Computed values

We ran DFT-r2SCAN on YZrFe4 (space group F-43m) and found that its particle elongation (Gibbs–Wulff construction) is 1, its flatness of the equilibrium crystal habit is 1, its weighted surface energy of the Wulff shape is 1.912 J/m^2, its ΔEf (5 nm particle) is 0.153 eV atom⁻¹ and its sphericity (Wulff construction) is 0.97.